the reaction MoF5* + SiCl3* → MoF4* + SiCl3F* on Si-terminated Mo3Si(110) / harmonic transition-state theory on r²SCAN+rVV10//rev-vdW-DF2 (remark: the same calculation in rev-vdW-DF2 missed its lab check on barriers; a bond is so stretched that an adsorbate may be little more than its pieces; further bonds break past the saddle) / 300 °C reverse rate constant per site at unit coverages, log10(k/s⁻¹): 3.9
reaction MoH(NH3)Cp2* → MoHCp2* + NH3* on Mo/N-terminated β-Mo2N(001) / harmonic transition-state theory on RPBE//rev-vdW-DF2 (remark: the program warned about an electronic state) / 300 °C reverse rate constant per site at unit coverages, log10(k/s⁻¹): 1.5
elementary step *O$_{3}$ → *O$_{2}$ + *O on Ir(111) in the presence of 1.2 adsorbed MeCp per nm², lateral cell area: 1.61 nm² / harmonic transition-state theory on RPBE//rev-vdW-DF2 (remark: no saddle, as the path falls straight to the products) / 300 °C reverse rate constant per site at unit coverages, log10(k/s⁻¹): -4.5 / log10(reaction probability per collision from the gas) at 300 °C, site blocking by the layer ignored: 0.0
reaction Al(CH3)* → Al* + CH3* on Al/Ni-terminated NiAl(110) precovered with 12.8 Al per nm², lateral cell area: 0.94 nm² / harmonic transition-state theory on r²SCAN+rVV10//rev-vdW-DF2 (remark: the same calculation in rev-vdW-DF2 missed its lab check on clean surfaces' barriers; the surface itself rearranges) / 300 °C reverse rate constant per site at unit coverages, log10(k/s⁻¹): 9.9